{"compound": "triclinic Sn7Ge3Si4", "space_group": "No. 1", "system": "neutral Ge-site vacancy (V_Ge) (site 1 of 3), 42-atom cell", "method": "PBEsol", "remark": "doubtful: a label or description may not fit the structure that was computed", "avg. 1NN radial relaxation around the defect (+ outward, − inward) [Å]": -0.585}
{"compound": "tetragonal PtNi3Al4", "space_group": "No. 139", "system": "neutral Ni-on-Pt antisite (Ni_Pt), 32-atom cell", "method": "r2SCAN", "avg. 1NN radial relaxation around the defect (+ outward, − inward) [Å]": -0.047, "maximum atomic displacement in the host lattice [Å]": 0.116}
{"compound": "monoclinic In4AlPAs4", "space_group": "No. 8", "system": "neutral Al-on-In antisite (Al_In) (site 4 of 4), 30-atom cell", "method": "r2SCAN", "avg. 1NN radial relaxation around the defect (+ outward, − inward) [Å]": -0.146, "maximum atomic displacement in the host lattice [Å]": 0.149}
{"compound": "orthorhombic Pt7Cu5", "space_group": "No. 25", "system": "neutral Pt-site vacancy (V_Pt) (site 5 of 5), 36-atom cell", "method": "r2SCAN", "avg. 1NN radial relaxation around the defect (+ outward, − inward) [Å]": -0.054, "maximum atomic displacement in the host lattice [Å]": 0.062}
{"compound": "cubic YCu6O8", "space_group": "No. 225", "system": "neutral O-site vacancy (V_O), 60-atom cell", "method": "r2SCAN", "avg. 1NN radial relaxation around the defect (+ outward, − inward) [Å]": -0.003, "maximum atomic displacement in the host lattice [Å]": 0.107}
{"compound": "MoWO6", "space_group": "P4mm", "system": "neutral Mo vacancy, 32-atom cell", "method": "r2SCAN", "remark": "doubtful: the cell's symmetry or starting geometry may have kept it from a lower structure", "avg. 1NN radial relaxation around the defect (+ outward, − inward) [Å]": -0.400, "maximum atomic displacement in the host lattice [Å]": 1.691}
{"compound": "Ca3InNSb2", "space_group": "Immm", "system": "neutral In vacancy, 35-atom cell", "method": "r2SCAN", "avg. 1NN radial relaxation around the defect (+ outward, − inward) [Å]": 0.274, "maximum atomic displacement in the host lattice [Å]": 0.274}
{"compound": "orthorhombic Mo5Cr3N8", "space_group": "No. 25", "system": "neutral Mo-site vacancy (V_Mo) (site 4 of 4), 32-atom cell", "method": "r2SCAN", "avg. 1NN radial relaxation around the defect (+ outward, − inward) [Å]": 0.015, "maximum atomic displacement in the host lattice [Å]": 0.291}